DFT results

## monoclinic HfO₂, S(O), charge +3, spin 1/2, on the O site with 3 Hf at a mean 2.08 Å, about C1 symmetry, nucleus: Hf with 7 O at 2.09 to 2.25 Å and 1 S at 2.61 Å, 2.61 Å from the atom with the most spin
r²SCAN on HSE06 geometries results
remark: this charge is never the stable one; the isotropic part lacks core polarization
isotropic ¹⁷⁷Hf hyperfine coupling a: -10.1 MHz
axial ¹⁷⁷Hf hyperfine coupling b (A∥ = a + 2b): 0.52 MHz